Simulation summary

gaseous ReBr5⁺, doublet, cation of: rhenium pentabromide by ωB97X-D3(BJ) => minimum Re–Br distance between central atom and ligand 2.265 Å, center-to-ligand d$_{max}$(Re–Br) 2.359 Å, narrowest Br–Re–Br angle 85 degrees, maximum bond angle θ(Br-Re-Br) 146 degrees